Crystal & Functional & Remark & Result \\
\hline
Sn/Si(100)-p(2×2) (single adatom, clean surface with buckled dimers) & HSE06//r²SCAN+rVV10 & the same calculation in r2SCAN+rVV10 missed its lab check on barriers; probably depends on the cell's size; assumes that the spin changes freely along the path & adatom migration barrier for hopping in the second most favourable direction 0.500 eV \\
a single Pt adatom on Al(110) & PBEsol & the same calculation in r2SCAN+rVV10 missed its lab check on barriers; the adatom is metastable, as it's lower once it enters or rearranges the surface & adatom migration barrier for hopping in the second most favourable direction 1.761 eV; surface exchange barrier 0.482 eV \\
single Ir atom adsorbed on clean InP(110) & PBEsol & the same calculation in r2SCAN+rVV10 missed its lab check on barriers; the adatom is metastable, as it's lower once it enters or rearranges the surface; it may sink or react before it hops; it lies within the top layers, so is no ordinary adatom & adatom migration barrier for hopping in the second most favourable direction 1.217 eV \\